ordered Mg0.25Zn0.75Se (P-43m, No. 215), titanium incorporated on the magnesium sublattice (Ti_Mg), alloy with ordered site occupancies / HSE06 / d_min(Ti–Se), q = +2: 2.41 Å / off-center distance of the Ti dopant, charge state +2: 0.02 Å / d_min(Ti–Se), q = +1: 2.49 Å / off-center distance of the Ti dopant, charge state +1: 0.01 Å / d_min(Ti–Se), q = 0: 2.55 Å / off-center distance of the Ti dopant, charge state 0: 0.00 Å